DFT results

r2SCAN run on P at the Σ7 (321)[-111] symmetric tilt grain boundary in fcc Ir, substituting on the most open Ir site, one solute atom per 0.83 nm² (remark: this method missed its lab check) finished: segregation energy from a substitutional site in bulk Ir (negative if bound) = -2.00 eV
r2SCAN run on InGaZnO4 (R3m) with Sb on 25% of the Ga sites (3.1×10²¹ cm⁻³), crystal with Ga and Zn in separate layers, periodic array of neutral dopants, at the undoped r2SCAN lattice (remark: not checked against measurements) finished: mean linear lattice strain if the cell were freed = 1.335 %, lattice strain along c if the cell were freed = 0.667 %, lattice strain perpendicular to c if the cell were freed = 1.669 %, linear lattice strain per dopant density = 4.35 Å³, calculated change in the band gap from the dopants' lattice strain alone = -0.138 eV
PBE0-D3(BJ) run on the gas-phase reaction TiI(OMe)3 → Ti(OMe)3 + I finished: Ti-I distance to the leaving ligand in the reactant = 2.623 Å, total Wiberg-Mayer bond order to the leaving ligand = 0.87, relaxed force constant of the bond that breaks = 140 N/m, Bader charge on the leaving ligand in the reactant = -0.59 e, electronic dissociation energy to unrelaxed fragments = 354 kJ/mol
r2SCAN run on wurtzite GaN with Sr on 12.5% of the cation sites and Zr on 12.5% of the cation sites, stress-free, one quasi-random Ga36Sr6Zr6N48 cell (remark: not checked against measurements) finished: longitudinal sound speed along c at open circuit = 6.71 km/s
LAK on r²SCAN geometries run on a-InGaZnO (In:Ga:Zn = 1:3:2), O atom (bonded to 2 Ga and 1 Zn; 3.10 Å from the defect) at an O vacancy (charge +2; the missing O was bonded to 3 Ga; nearest metals Ga at 1.9 Å, Ga at 1.9 Å, Ga at 2.4 Å, Zn at 2.7 Å and Zn at 3.1 Å) (remark: such values missed their lab check; a learned potential made the glass) finished: quadrupole coupling C_Q of ¹⁷O = 4.61 MHz
rev-vdW-DF2 run on a-SiO2 with OSi(CH3)3 and OH surface densities of 2.1 and 2.1 nm⁻², band of the rock of CH3 bonded to Si (mixed with the bend of OH bonded to Si; antisymmetric Si-C stretch of CH3 bonded to Si; the highest in wavenumber of 3 such; 11 modes per cell), 1.5 nm² supercell (remark: such values missed their lab check in r2SCAN+rVV10; one small patch, and a learned potential made the glass) finished: harmonic wavenumber (intensity-weighted mean) = 848 cm-1
r²SCAN+rVV10 + spin-orbit coupling run on P on S's site beside a vacancy of S across the layer in free-standing monolayer 2H-WS2 (remark: such values missed their lab check) finished: transition level above valence band (+1/0) = -0.36 eV, transition level below conduction band (+1/0) = 2.07 eV, transition level relative to the vacuum level (+1/0) = -6.08 eV, transition level above valence band (0/-1) = 0.59 eV, transition level below conduction band (0/-1) = 1.12 eV, transition level relative to the vacuum level (0/-1) = -5.13 eV
r²SCAN+rVV10 run on (0001) surface of rhenium carrying 1.0 Br per nm² on the terrace, etch step *ReBr2 + *Br → ReBr3(g) (the Re is an adatom, and takes Br from the terrace), surface unit cell of 1.05 nm² (remark: not checked against measurements; the open-shell product is less sure) finished: desorption energy of the gaseous product = 5.72 eV, desorption energy of the gaseous product (from its lowest adsorbed form found) = 5.96 eV
r2SCAN run on monoclinic HfO2, gold replacing hafnium (Au_Hf), total spin moment of 0 μB in the -3 charge state and 1 μB in the -4 charge state (remark: it has rearranged away from the named sites; one charge is never the lowest (negative U); such energies were too low in their lab check) finished: vertical photoionization energy (electron release from charge -4) = 1.90 eV
one-shot HSE06 on r²SCAN+rVV10 orbitals and geometries run on freestanding Hf0.5Zr0.5O2 membrane with (-111) faces and 8 cation layers, derived from the monoclinic P21/c polymorph, ordering: alternating Hf/Zr planes, in-plane lattice: relaxed, areas: as cut, adsorbates: none (remark: not checked against measurements) finished: surface energy (mean of both faces) = 1.07 J/m², energy relative to the bulk monoclinic (P21/c) phase = 183.0 meV per cation
r²SCAN+rVV10 run on initially bare wurtzite ZnO(10-10) with 0.7 × 10¹⁴ O cm⁻² replaced by S, surface unit cell of 1.34 nm² finished: mean Bader charge (added S bonded to 3 Zn) = -0.90 e, mean S-Zn bond length (added S bonded to 3 Zn) = 2.256 Å
r²SCAN-D4/SMD//B3LYP-D4 run on Si–N bond cleavage by H3PO4 together with H3O⁺ in the silicon nitride cluster model Si(NH2)3-NH2 in aqueous solution, associative mechanism, 3 additional explicit waters, preformed etchant complex at 1 mol/L (remark: this method missed its lab check) finished: Gibbs energy of the reactant complex relative to the separated reactants (25 °C) = -60.6 kJ/mol, Gibbs energy of the first transition state relative to the separated reactants (Si-O forms, 25 °C) = -44.0 kJ/mol, Gibbs energy of the first intermediate relative to the separated reactants (adduct, 25 °C) = -78.8 kJ/mol, Gibbs energy of the second intermediate relative to the separated reactants (adduct, 25 °C) = -67.8 kJ/mol, Gibbs energy of the second transition state relative to the separated reactants (4 H transfers, 25 °C) = -73.4 kJ/mol, Gibbs energy of the third intermediate relative to the separated reactants (adduct, 25 °C) = -144.2 kJ/mol